[r2SCAN+rVV10] anatase TiO₂ supercell of 16 formula units with 2 Ti replaced by Nd and 1 O vacancy, minimum-energy configuration among those examined, symmetry P1, at zero applied stress, ideal anatase axes ordered a ≤ b (remark: not checked against measurements; includes local shifts around the defects): mean polar displacement of Ti along a = 0.020 Å, mean polar displacement of Ti along b = 0.009 Å, mean polar displacement of Ti along c = 0.044 Å
[LDA] perovskite BaTiO3 with 6 Sn for Ti in 8 formula units, one quasi-random cell, stress-free, space group P4mm, pseudocubic axes a ≤ b ≤ c (remark: not checked against measurements; includes local shifts around the defects): mean polar displacement of Ti along a = 0.000 Å, mean polar displacement of Ti along b = 0.000 Å, mean polar displacement of Ti along c = 0.137 Å, ionic polarization from formal charges = 5.9 μC/cm²
[PBEsol] periodic (110) heterostructure of rutile-structured TiO₂ and GeO₂, 1 and 1 cation planes in turn, stress-free, space group Pmm2, the ideal rutile cell's axes a ≤ b (remark: not checked against measurements; functionals disagree on whether it's polar; undoped rutile TiO2 comes out much too soft): mean polar displacement of Ti along a = 0.000 Å, mean polar displacement of Ti along b = 0.000 Å, mean polar displacement of Ti along c = 0.033 Å
[LDA] perovskite BaTiO3 with 1 Hf for Ti in 8 formula units, stress-free, space group R3m, pseudocubic axes a ≤ b ≤ c (remark: not checked against measurements; includes local shifts around the defects): mean polar displacement of Ti along a = 0.085 Å, mean polar displacement of Ti along b = 0.085 Å, mean polar displacement of Ti along c = 0.085 Å
[PBEsol] SrTiO₃ perovskite, (001) film at +0.5% biaxial strain, space group Ima2, pseudocubic axes a ≤ b (remark: not checked against measurements; its symmetry isn't settled; omits the quantum motion that keeps real SrTiO3 non-polar): mean polar displacement of Ti along a = 0.072 Å, mean polar displacement of Ti along b = 0.072 Å, mean polar displacement of Ti along c = 0.000 Å
[LDA] perovskite SrTiO3 with 1 Zr for Ti in 4 formula units, (110) film at 0% biaxial strain, space group P1, pseudocubic axes a ≤ b (remark: not checked against measurements; for one orientation of the dopants; omits the quantum motion that keeps real SrTiO3 non-polar; includes local shifts around the defects): mean polar displacement of Ti along a = 0.042 Å, mean polar displacement of Ti along b = 0.046 Å, mean polar displacement of Ti along c = 0.062 Å
[PBEsol] anatase TiO2 with 2 Ga for Ti and 2 Sb for Ti in 8 formula units, lowest arrangement found, stress-free, space group P2, the ideal anatase cell's axes a ≤ b (remark: not checked against measurements; includes local shifts around the defects): mean polar displacement of Ti along a = 0.030 Å, mean polar displacement of Ti along b = 0.030 Å, mean polar displacement of Ti along c = 0.000 Å, ionic polarization from formal charges = 1.8 μC/cm²
[LDA] periodic (100) heterostructure of rutile-structured TiO₂ and HfO₂, period of 1 + 3 cation planes, relaxed to zero stress, P2, referred to the parent rutile axes (remark: not checked against measurements; undoped rutile TiO2 comes out much too soft): mean polar displacement of Ti along a = 0.000 Å, mean polar displacement of Ti along b = 0.000 Å, mean polar displacement of Ti along c = 0.248 Å, ionic polarization from formal charges = 11.9 μC/cm²
[PBEsol] perovskite-phase CaTiO₃ with Zr occupying 1 of the Ti sites in 8 formula units, stress-free, space group P1, pseudocubic axes a ≤ b ≤ c (remark: not checked against measurements; includes local shifts around the defects): mean polar displacement of Ti along a = 0.001 Å, mean polar displacement of Ti along b = 0.048 Å, mean polar displacement of Ti along c = 0.052 Å
[PBEsol] perovskite-phase CaTiO₃ with Hf occupying 5 of the Ti sites in 8 formula units, one SQS supercell relaxed to zero stress, P1 symmetry, pseudocubic a ≤ b ≤ c (remark: not checked against measurements; includes local shifts around the defects): mean polar displacement of Ti along a = 0.000 Å, mean polar displacement of Ti along b = 0.080 Å, mean polar displacement of Ti along c = 0.077 Å
[LDA] rutile TiO₂ supercell (16 formula units) containing 2 interstitial H plus 1 Be substituting for Ti, space group P1, lowest-energy configuration sampled, fully relaxed at zero pressure, a ≤ b in the parent rutile frame (remark: not checked against measurements; the rutile cell is partly reconstructed; the rutile cell can't hold a distortion that may lower it; undoped rutile TiO2 comes out much too soft; includes local shifts around the defects): mean polar displacement of Ti along a = 0.005 Å, mean polar displacement of Ti along b = 0.021 Å, mean polar displacement of Ti along c = 0.037 Å
[PBEsol] perovskite-phase SrTiO₃ with Zr occupying 1 of the Ti sites in 4 formula units, (001) film coherently strained to SrVO₃, space group P4, pseudocubic axes with a ≤ b (remark: not checked against measurements; for one orientation of the dopants; omits the quantum motion that keeps real SrTiO3 non-polar; includes local shifts around the defects): mean polar displacement of Ti along a = 0.000 Å, mean polar displacement of Ti along b = 0.000 Å, mean polar displacement of Ti along c = 0.134 Å
[r2SCAN+rVV10] Si-alloyed anatase TiO₂ with 1 Si on the Ti sublattice per 8 formula units, (101) film at -2% biaxial strain, space group Cm, the ideal anatase cell's axes (remark: not checked against measurements; includes local shifts around the defects): mean polar displacement of Ti along a = 0.004 Å, mean polar displacement of Ti along b = 0.000 Å, mean polar displacement of Ti along c = 0.010 Å, ionic polarization from formal charges = 1.7 μC/cm²
[LDA] rutile-structured TiO₂ with 2 aluminum substituted for titanium and 1 missing oxygen atom per 16 formula units, (100) epilayer, +2% biaxial strain, most stable atomic arrangement identified, sp. gr. P1, crystallographic axes of ideal rutile (remark: not checked against measurements; the rutile cell can't hold a distortion that may lower it; undoped rutile TiO2 comes out much too soft; includes local shifts around the defects): mean polar displacement of Ti along a = 0.035 Å, mean polar displacement of Ti along b = 0.039 Å, mean polar displacement of Ti along c = 0.050 Å
[PBEsol] rutile TiO2 with 1 Al for Ti and 1 interstitial H in 8 formula units, lowest arrangement found, (110) film clamped to the lattice of MoO2, space group P1, the ideal rutile cell's axes a ≤ b (remark: not checked against measurements; undoped rutile TiO2 comes out much too soft; includes local shifts around the defects): mean polar displacement of Ti along a = 0.055 Å, mean polar displacement of Ti along b = 0.023 Å, mean polar displacement of Ti along c = 0.035 Å, ionic polarization from formal charges = 13.7 μC/cm²
[r2SCAN+rVV10] Zr-doped rutile TiO₂ (1 Zr replacing Ti in 8 formula units), (110) thin film strained to match IrO₂ in plane, space group P1, a ≤ b in the ideal rutile setting (remark: not checked against measurements; for one orientation of the dopants; undoped rutile TiO2 comes out much too soft; includes local shifts around the defects): mean polar displacement of Ti along a = 0.010 Å, mean polar displacement of Ti along b = 0.008 Å, mean polar displacement of Ti along c = 0.119 Å